{"formula": "Ba2CdH6", "sg": "I4/mmm, #139", "case": "neutral point defect Cd_Ba, 36 atoms/cell", "xc": "evGW@r2SCAN", "calculated largest energy gap near the Fermi level [eV]": 2.554, "calculated HOMO-LUMO energy gap ΔEHL [eV]": 2.554}